Formula	Space group	Case	Method	Remark	Result
Cd<sub>2</sub>MnSeTe<sub>2</sub>	Imm2	-1% biaxial strain in the (001) plane	GGA-PBEsol	-	maximum local spin moment 4.240 μB; strain energy 0.817 meV/atom; average in-plane stress (σ<sub>xx</sub> + σ<sub>yy</sub>)/2 (tensile > 0) -0.424 GPa
AgAu	Fd-3m	-	EAM (force field)	-	total energy with respect to the R-3m-ordered phase 1.109 meV/atom
NiCl2	-	sheet, on the lattice of ZnCl2	GGA-PBEsol	-	ionisation energy 6.5 eV
Cu2AuAl	Fm-3m	-	GGA-PBEsol	without LO-TO splitting	ω<sub>max</sub>(Γ) 240 cm^-1